Computed values

cubic Fe$_{4}$TaHf (F$\bar{4}$3m), Zn$_{Fe}$, 1/16 substitution
functional: r2SCAN+rVV10
density of states within about 0.4 eV of the Fermi energy: 0.656 states/eV per atom
spin polarization near E$_{F}$: -0.13 %
largest on-site spin moment: 2.321 μB

rhombohedral NbTa$_{2}$CrC$_{4}$ (R3m), Mn$_{Nb}$, 1/4 substitution
functional: PBEsol
remark: doubtful: this method may have relaxed the cell to another structure than the given one
density of states within about 0.4 eV of the Fermi energy: 0.451 states/eV per atom
spin polarization near E$_{F}$: 22.92 %
total magnetization of the cell: 3.611 μB
largest on-site spin moment: 1.057 μB

tetragonal Al$_{4}$Ni$_{3}$Pt (I4/mmm), neutral Ni$_{Pt}$, 32-site supercell
functional: LDA
density of states within about 0.4 eV of the Fermi energy: 0.420 states/eV per atom

tetragonal BiLa$_{2}$O$_{2}$ (I4/mmm), Nb$_{La}$, 1/10 substitution
functional: BLYP
density of states within about 0.4 eV of the Fermi energy: 0.314 states/eV per atom

hexagonal Ga$_{2}$Pt$_{3}$Sr (P6/mmm)
functional: r2SCAN+SOC
density of states within about 0.4 eV of the Fermi energy: 0.284 states/eV per atom

CaLaInSn (F-43m), neutral Sn interstitial, 32-atom cell
functional: HISS
density of states within about 0.4 eV of the Fermi energy: 0.481 states/eV per atom

cubic V$_{3}$Ti (Fm$\bar{3}$m), Mg$_{Ti}$, 1/8 substitution
functional: PBEsol
density of states within about 0.4 eV of the Fermi energy: 1.665 states/eV per atom

tetragonal Ni$_{2}$IrGe (P4/mmm)
functional: HSE06
density of states within about 0.4 eV of the Fermi energy: 0.463 states/eV per atom

tetragonal InIrCa$_{2}$N (P4/mmm), Ge$_{In}$, 1/6 substitution
functional: r2SCAN+SOC
density of states within about 0.4 eV of the Fermi energy: 0.457 states/eV per atom

trigonal Al$_{2}$Pd$_{4}$Mg$_{3}$ (P$\bar{3}$m1), Cd$_{Pd}$ (8-fold site), 1/16 substitution
functional: PBEsol
density of states within about 0.4 eV of the Fermi energy: 0.347 states/eV per atom

tetragonal Y$_{3}$CaSi$_{8}$ (P$\bar{4}$m2), neutral V$_{Si}$ (site 1 of 4), 24-site supercell
functional: PBEsol
density of states within about 0.4 eV of the Fermi energy: 0.323 states/eV per atom

rhombohedral lithium hexachloroiridate(IV) (R$\bar{3}$), S$_{Cl}$, 4.17% S substitution
functional: MS1
density of states within about 0.4 eV of the Fermi energy: 0.553 states/eV per atom
spin polarization near E$_{F}$: -21.03 %
total magnetization of the cell: 1.985 μB
largest on-site spin moment: 0.523 μB

monoclinic ditungsten trinitride (Cm), neutral V$_{N}$ (site 2 of 4), 30-site supercell
functional: vdW-DF2
density of states within about 0.4 eV of the Fermi energy: 0.206 states/eV per atom

monoclinic Mo$_{5}$V$_{3}$N$_{8}$ (P2/m), neutral v$_{N}$ (site 2 of 4), 32-site supercell
functional: optB88-vdW
density of states within about 0.4 eV of the Fermi energy: 0.408 states/eV per atom

gamma-molybdenum monocarbide, Rh$_{Mo}$, 1/18 substitution
functional: r2SCAN
density of states within about 0.4 eV of the Fermi energy: 0.233 states/eV per atom

hexagonal Hf$_{3}$O (P6$_{3}$22), N$_{O}$, 1/6 substitution
functional: PBEsol
density of states within about 0.4 eV of the Fermi energy: 0.571 states/eV per atom